Within r2SCAN meta-GGA, rutile tantalum(IV) oxide is found to have an rms Fermi velocity of 5.48 10⁵ m/s, a plasma frequency for light polarized along a of 2.98 eV, a plasma frequency ωp along b of 2.98 eV and a plasma energy along the c direction of 7.58 eV.
Within HSE06 hybrid DFT, ThRu2P2 in P3_221 is found to have a theoretical Eg^dir of 0.67 eV.
Within r2SCAN meta-GGA, MgHf2N3 in Pnma is found to have a theoretical electronic band gap of 0.00 eV.
ordered Sn0.25Ge0.25Si0.5 in I-42d was studied in r2SCAN meta-GGA, where its total magnetic moment per atom equals 0.00 μB/atom.
Tl2NiMnO6 in Ibca was studied in r2SCAN+U, where its bulk modulus B equals 155 GPa.
Within r2SCAN+rVV10, LaIn14As in P4/mmm is found to have a width of the spectral range with hyperbolic behavior of 0.00 eV, a C* (CIE L*C*h) of 1, a CIE 1976 lightness (L*) of 95, a red–green coordinate a* of 0.00, a CIELAB b* of 1 and a minimum plasma energy over polarizations of 1.20 eV.
Within r2SCAN meta-GGA, Co2Al4O9 in C2/m is found to have a highest principal lattice thermal conductivity (LTC) at 300 K from an r2SCAN phonon BTE calculation of 57.53 W/mK.
zincblende lanthanum mononitride was studied in HSE06 hybrid DFT, where its theoretical electronic band gap equals 2.18 eV.
BeCo2O4 in Pnma was studied in r2SCAN meta-GGA, where its shear modulus equals 153 GPa and its Young's modulus E equals 382 GPa.
Within r2SCAN+U, BeNiO2 in P3m1 is found to have a cell volume per atom of 8.4 Å^3/atom.
BaLaNiNbO6 in P2_1/m was studied in r2SCAN+U, where its ΔEf equals -2.98 eV atom⁻¹.
Within r2SCAN+U, Ag2Ni3Mn3FePt(AsO4)2(PO4)4 in C2 is found to have a shear modulus of 46 GPa and a Young's modulus E of 122 GPa.
Mg3BiN in P6_3/mmc was studied in r2SCAN meta-GGA (remark: the magnetic order is undecided), where its maximum on-site magnetic moment equals 0.06 μB, its Js equals 0.01 T and its absolute value of the spin polarization at EF equals 55 %.
Within r2SCAN meta-GGA, PrScPt4 in F-43m is found to have a cell volume per atom of 18.6 Å^3/atom.
A (101)-oriented surface of Ac2Ge2O7 in P2_1/c was studied in r2SCAN meta-GGA, where its surface formation energy equals 0.87 J/m^2.
Within r2SCAN meta-GGA, Zr4CN3 in P6_3/mmc is found to have a theoretical electronic band gap of 0.00 eV.
Within HSE06 hybrid DFT, zincblende beryllium telluride (temperature: 300) is found to have a HSE06 κph(300 K) along the crystallographic c axis from the Peierls–Boltzmann equation of 87.28 W/mK.
Within r2SCAN+U, Pb5Ti5O14 in P1 is found to have a mass density of 7.41 g cm⁻³ and a formation energy with respect to competing phases of 108 meV/atom.
Within r2SCAN meta-GGA, a (110)-oriented surface of CuGaGe2P4 in I-42m (remark: may be polar) is found to have a surface formation energy of 1.00 J/m^2.
Within GGA-PBEsol, the (001) surface of LiMgMn2GeAs in P4mm is found to have a surface formation energy of 0.64 J/m^2.
Within r2SCAN with independent particles and HSE06's gap, LaMgZnNbN4 in P1 is found to have an Abbe coefficient of 15.5, a difference in optical absorption threshold between polarizations of 0.10 eV, a high-frequency dielectric constant ε∞ in the independent-particle approximation of 6.28, a theoretical maximum solar cell efficiency for a film 500 nm thick of 1.0 % and an α(589 nm) of 0.00 per μm.
Within r2SCAN meta-GGA, MnRhSn in P6_3/mmc is found to have a theoretical electronic band gap of 0.00 eV.
Within r2SCAN meta-GGA, K3Ta3O6(BO3)2 in P-62m (temperature: 300, grain: 20) is found to have a highest principal lattice thermal conductivity (LTC) at 300 K from an r2SCAN phonon BTE calculation of 4.62 W/mK, a mean κ_lat at 300 K with no phonon–isotope scattering (r2SCAN phonon BTE) of 2.53 W/mK, a four-phonon contribution to the total scattering rate of heat-carrying phonons at 300 K (BTE, r2SCAN) of 17.0 %, a MFP below which phonons contribute 50% of κ_lat at 300 K (r²SCAN, BTE) of 8.0 nm, a phononic thermal conductivity κph parallel to the crystallographic a axis at 300 K from the BTE at the r2SCAN level of 1.46 W/mK and a lattice thermal conductivity along the b axis at 300 K (BTE, r2SCAN) of 1.46 W/mK.
Within a model fitted to full electron-phonon transport (PBEsol, on bands fitted to HSE06's), MgGa2SnN4 in I-42m is found to have a peak thermoelectric power factor for electron doping of 17 μW/(cm K²).
In2O3 (diindium trioxide) in C2/m was studied in HSE06 hybrid DFT, where its theoretical electronic band gap equals 2.52 eV. As measured, In2O3 (Ia-3) has a band gap of 2.6 eV (298 K, indirect).
TiSnS3 in Pnma was studied in rev-vdW-DF2, where its mass density equals 4.10 g cm⁻³ and its formation energy with respect to competing phases equals 5 meV/atom.
Within r2SCAN with the coupling to phonons, VCoB3 in Cmcm (spin-orbit: if heavy) is found to have a Sommerfeld coefficient γ (r2SCAN, SOC-corrected where applicable) of 4.96 mJ/(mol K²).
NaAsSe2 in Cc was studied in r2SCAN+rVV10, where its mass density equals 4.13 g cm⁻³, its formation energy with respect to competing phases equals -34 meV/atom and its cohesive energy per atom equals 3.04 eV atom⁻¹.
Within r2SCAN+rVV10, gamma-SnF2 in P41212 is found to have a mass density of 4.99 g cm⁻³, a formation energy with respect to competing phases of 16 meV/atom and a cohesive energy per atom of 4.14 eV atom⁻¹. As measured, SnF2 (C2/c) has a cohesive energy of 3.81 eV per atom (heats of formation). As measured, SnF2 (monoclinic, C2/c) has a density of 4.87 g/cm³ (single crystal).
Within r2SCAN meta-GGA, Li3Pd2H7 in I4/mmm is found to have a cell volume per atom of 8.3 Å^3/atom.
HfTi2O6 in Pbcn was studied in HSE06 hybrid DFT, where its theoretical Eg^dir equals 4.92 eV, its bandgap calculated with spin–orbit coupling (SOC) equals 4.90 eV, its mass density equals 6.56 g cm⁻³ and its formation energy with respect to competing phases equals 21 meV/atom.
Within r2SCAN+rVV10, NdHf3S6 in Cmcm is found to have a mass density of 6.47 g cm⁻³, a formation energy with respect to competing phases of 50 meV/atom and a D(EF) of 0.43 per eV per atom.